DFT results

compound, space group, system, functional, remark, result
MgAu7Al2, "I4/mmm, tetragonal", -, DFT-HSE06, -, density of states within about 0.2 eV of the Fermi level 0.252 states/eV per atom
NaCoNi2O6, "C2/m, monoclinic", "F(O) (site 1 of 2), on 1 of 30 sublattice sites", DFT-HSE06, -, substitution energy -1.25 eV
Co2Ni4CuPt3, C2, -, DFT-PBEsol, -, density of states within about 0.4 eV of the Fermi level 1.254 states/eV per atom; spin polarisation near the Fermi level -47.41 %; largest spin moment on one atom 1.817 μB; energy of mixing from CoNi2Cu2 and CoNi2Pt2 in the Imm2 structure -10.31 meV/atom
RuCu4Al5, "Cm, monoclinic", "neutral Vac(Al) (next to 5 Al, 4 Cu and 2 Ru), 30-site supercell, all Δμ = 0 relative to the elemental phases", DFT-PBEsol, -, defect formation energy 2.45 eV
Cs2PoAt6, "Fm-3m, cubic", "(111) face, 6.9-Å-thick slab", HISS, -, electron affinity 3.96 eV
ZrAgZn2, "Fm-3m, cubic", -, DFT-r2SCAN, -, volume 16.6 Å³/atom
Ti3AgCu4, Pmm2, "neutral Ag vacancy, 32-atom cell", DFT-r2SCAN, -, mean outward shift of the defect site's first shell of neighbours -0.051 Å; largest shift of a host atom 0.170 Å
Pt3Pd2, -, "(110) film, thickness ≈ 8 Å, indexed as {100} in the underlying cubic cell, Cu substituted for the outermost Pd", HISS, -, calculated band gap 0.00 eV
ScBiS3, P21/m, -, DFT-r2SCAN, -, hole mass (harmonic mean over directions) 0.675 m_e
BaVSnF6, "P1, triclinic", "neutral Va(F) (site 5 of 6), calculated in a cell of 27 atoms", DFT-r2SCAN, -, net spin moment of the cell 8 μB; largest spin moment on one atom 2.391 μB
In9GaSnPb, "Pmm2, orthorhombic", -, DFT-PBEsol, -, energy of formation 0.01 eV/atom
tungsten telluride, -, "Se(Te) in a sheet, x_Se = 4.17%", DFT-HSE06, doubtful, ionization energy 5.04 eV
Pb3CdSeTe3, Amm2, -, DFT-PBEsol, -, shear modulus (Hill average) 19.58 GPa; Young's modulus (Hill average) 50.88 GPa; Poisson's ratio (Hill average) 0.299; longitudinal speed of sound in a polycrystal 2.907 km/s; transverse speed of sound in a polycrystal 1.556 km/s; elastic Debye temperature 165.2 K
Ag8Cu, "P-31m, trigonal", -, DFT (LDA), -, density of states within about 0.2 eV of the Fermi level 0.244 states/eV per atom
Sr6Sb3O2, "I4/mmm, tetragonal", "(101) face, 4.9-Å-thick slab", AM05, doubtful, work function 2.36 eV
Ti5GaSi2, "I4/mcm, tetragonal", -, r²SCAN+D3(BJ)-ATM, -, density of states within about 0.4 eV of the Fermi level 1.041 states/eV per atom